Computed values

r²SCAN predicts that Mn3GeC in Cmcm, #63 has a distance between the nearest manganese and carbon atoms of 1.99 Å and a distance between the nearest manganese and germanium atoms of 2.55 Å.

r²SCAN gives RaGeF6 in R-3, #148 a distance between the nearest germanium and fluorine atoms of 1.80 Å and a distance between the nearest radium and fluorine atoms of 2.87 Å.